- SrNb8O14 in Pbam, temperature: 600, bands: hse06, carriers: electrons, doping: 19: strained cells' levels (r2SCAN, without spin-orbit coupling) electrons' deformation potential 1.4 eV
- Ba2InPb in Amm2: r2SCAN+rVV10 (remark: the magnetic order is undecided) largest atomic moment 0.09 μB, magnetisation 0.04 T, size of the spin polarisation at Fermi level 48 %